compound  symmetry  method  shear modulus [GPa]  Young's modulus [GPa]
Cu(O$_2$)$_2$  Pnnm  r2SCAN+U+rVV10  36  96
Cr$_3$Si$_4$  I4/mmm  r2SCAN meta-GGA  168  402